Calculated properties

Calculations on Hf on Al's site next to Si on Al's site in wurtzite AlN (space group P63mc) (charge +1, spin 1/2, about C1 symmetry, nucleus: Si with 4 N at 1.73 to 1.78 Å, part of the defect, 3.25 Å from the atom with the most spin) with r2SCAN on HSE06 geometries (remark: sensitive to the k-mesh) yield a Voronoi spin population of the atom of 0.020 electrons.

Calculations on the F–Sc complex (F_i–Sc_Si) in 4H-silicon carbide (4H polytype, charge +1, spin 1/2, on the quasi-cubic site of Si, about Cs symmetry, nucleus: C with 3 Si at 1.86 to 1.88 Å and 1 Sc at 2.17 Å, with the most spin) with r2SCAN on HSE06 geometries yield a Voronoi spin population of the atom of 0.557 electrons.

With r2SCAN on HSE06 geometries, we obtain for the O–F complex (O_N–F_O) in sinoite (disilicon dinitride oxide) (charge +1, spin 1/2, about C1 symmetry, nucleus: F with 1 Si at 1.66 Å, part of the defect, 2.15 Å from the atom with the most spin) (remark: this charge is never the stable one) a Voronoi spin population of the atom of 0.122 electrons.

With PBEsol on HSE06 geometries, we obtain for the Sn–In complex (Sn_Hf–In_Hf) in m-hafnium oxide (charge 0, spin 1/2, about C1 symmetry, nucleus: Hf with 7 O at 2.04 to 2.22 Å, 2.22 Å from the atom with the most spin) (remark: a lower, rearranged state exists) a Voronoi spin population of the atom of -0.009 electrons.

With PBEsol on HSE06 geometries, we obtain for C on Si's site next to Ti on Si's site in beta-Si3N4 (space group P63/m) (charge -1, spin 1/2, about Cs symmetry, nucleus: Si with 4 N at 1.68 to 1.76 Å, 3.01 Å from the atom with the most spin, mean of 2 alike) a Voronoi spin population of the atom of 0.018 electrons.

With PBEsol on HSE06 geometries, we obtain for the Si–S complex (Si_Ge–S_Ge) in germanium-I (at the measured lattice, charge +1, spin 1/2, about Cs symmetry, nucleus: Ge with 4 Ge at 2.44 to 2.45 Å, 3.92 Å from the atom with the most spin) a Voronoi spin population of the atom of 0.024 electrons.

Calculations on a vacancy of O next to a vacancy of Si in ZrSiO4 (space group I41/amd) (charge -3, spin 1/2, about Cs symmetry, nucleus: Si with 4 O at 1.62 Å, 3.65 Å from the atom with the most spin) with PBEsol on HSE06 geometries yield a Voronoi spin population of the atom of 0.005 electrons.

Calculations on Mn on Ti's site in rutile TiO2 (space group P42/mnm) (charge 0, spin 3/2, about D2h symmetry, nucleus: Ti with 6 O at 1.93 to 1.99 Å, 2.93 Å from the atom with the most spin, mean of 2 alike) with r2SCAN on HSE06 geometries yield a Voronoi spin population of the atom of 0.006 electrons.